* orthorhombic SiPbN2F2 (space group Cmmm), at 5 GPa: PBEsol (remark: doubtful) electronic density of states near the Fermi level (within about 0.2 eV) 0.117 states/eV per atom
* tetragonal TaNbN2 (space group P4/mmm): PBE electronic density of states near the Fermi level (within about 0.2 eV) 0.413 states/eV per atom, average Fermi velocity 8.438 10⁵ m/s
* LaBi (space group Fm-3m): PBEsol electronic density of states near the Fermi level (within about 0.2 eV) 0.155 states/eV per atom, average Fermi velocity 5.277 10⁵ m/s, polycrystalline shear modulus in the Voigt-Reuss-Hill approximation 28.43 GPa, E_VRH 72.37 GPa, elastic stiffness constant C11 133.9 GPa, elastic stiffness constant C12 12.76 GPa
* tetragonal CdSnO2 (space group P4/nmm), at 4.5 GPa: PBE electronic density of states near the Fermi level (within about 0.2 eV) 0.199 states/eV per atom
* Ta2GeSi3 (space group Amm2), on the lattice of W2GeSi3: LAK electronic density of states near the Fermi level (within about 0.2 eV) 0.242 states/eV per atom
* Mo2Co (space group Fm-3m), at 6 GPa: SCAN electronic density of states near the Fermi level (within about 0.2 eV) 1.145 states/eV per atom
* W2MoN3 (space group Amm2): PBE electronic density of states near the Fermi level (within about 0.2 eV) 0.535 states/eV per atom
* monoclinic SnSTe (space group P2_1/m), +3% biaxial strain in the (010) plane, other dimensions held: LDA electronic density of states near the Fermi level (within about 0.2 eV) 0.244 states/eV per atom
* α-MnTe (space group P63/mmc), +0.5% uniaxial strain along [1-100]: PBEsol (remark: doubtful) electronic density of states near the Fermi level (within about 0.2 eV) 0.196 states/eV per atom
* rhombohedral Zr5Al2C3 (space group R-3m): PBE electronic density of states near the Fermi level (within about 0.2 eV) 0.305 states/eV per atom
* HfTaSe4, 2D sheet, -2% uniaxial strain in its plane, at right angles to a shortest lattice vector: PBEsol electronic density of states near the Fermi level (within about 0.2 eV) 0.374 states/eV per atom
* orthorhombic FeNiGe2 (space group Pmc2_1), -2.25% biaxial strain in the (001) plane: WC electronic density of states near the Fermi level (within about 0.2 eV) 0.732 states/eV per atom, degree of spin polarisation around E_F -49.58 %, maximum local spin moment 1.118 Bohr magnetons
* AgInPCl (space group P-6m2): SCAN electronic density of states near the Fermi level (within about 0.2 eV) 0.473 states/eV per atom, average Fermi velocity 5.681 10⁵ m/s
* rhombohedral AlB4N4P (space group R3m), +0.75% biaxial strain in the (0001) plane: PBE electronic density of states near the Fermi level (within about 0.2 eV) 0.037 states/eV per atom, E_strain 1.389 meV/atom, mean biaxial stress (tension positive) 4.031 GPa
* orthorhombic PtNi3 (space group Cmmm): r2SCAN electronic density of states near the Fermi level (within about 0.2 eV) 1.151 states/eV per atom, average Fermi velocity 2.913 10⁵ m/s, degree of spin polarisation around E_F -72.94 %, maximum local spin moment 0.875 Bohr magnetons
* IrPtSi2 (space group Pmm2): WC electronic density of states near the Fermi level (within about 0.2 eV) 0.381 states/eV per atom, average Fermi velocity 4.988 10⁵ m/s
* tetragonal TiNbO4 (space group P-4m2): RPBE electronic density of states near the Fermi level (within about 0.2 eV) 0.683 states/eV per atom, degree of spin polarisation around E_F 90.16 %, maximum local spin moment 0.495 Bohr magnetons
* rhombohedral Hg2TeS (space group R-3m): LDA electronic density of states near the Fermi level (within about 0.2 eV) 0.463 states/eV per atom, average Fermi velocity 6.056 10⁵ m/s
* cubic FeSi (space group Fm-3m): LAK (remark: not the ground state) electronic density of states near the Fermi level (within about 0.2 eV) 0.843 states/eV per atom, average Fermi velocity 5.816 10⁵ m/s, degree of spin polarisation around E_F -47.85 %, maximum local spin moment 2.683 Bohr magnetons
* rhombohedral In5Sb4As (space group R3m), +3% uniaxial strain along [0001]: LDA electronic density of states near the Fermi level (within about 0.2 eV) 0.042 states/eV per atom
* trigonal ReSTe (space group P-3m1): optB88-vdW electronic density of states near the Fermi level (within about 0.2 eV) 0.772 states/eV per atom
* tetragonal Ta5NbSb2 (space group P-4m2), +2% biaxial strain in the (001) plane, other dimensions held: PBE electronic density of states near the Fermi level (within about 0.2 eV) 0.421 states/eV per atom, E_strain 19.63 meV/atom, mean biaxial stress (tension positive) 8.170 GPa
* DyY (space group P-6m2), +0.8% uniaxial strain along [0001]: LDA electronic density of states near the Fermi level (within about 0.2 eV) 5.893 states/eV per atom, average Fermi velocity 0.769 10⁵ m/s, degree of spin polarisation around E_F -72.95 %, maximum local spin moment 4.602 Bohr magnetons, E_strain 0.478 meV/atom, uniaxial normal stress (compression negative) 0.557 GPa
* rhombohedral LiHg3O2 (space group R-3m): PBE electronic density of states near the Fermi level (within about 0.2 eV) 0.239 states/eV per atom